[HSE06] NaSnF2Br (P2_1/m): theoretical smallest direct gap = 4.243 eV, hole mass (harmonic mean over directions) = 1.309 m_e
[r2SCAN] Ru3CoAl4 (I4/mmm), +0.5% biaxial strain in the (110) plane: density of states within about 0.2 eV of the Fermi level = 0.607 states/eV per atom, energy relative to the unstrained cell = 0.714 meV/atom, mean in-plane stress, positive in tension = 1.915 GPa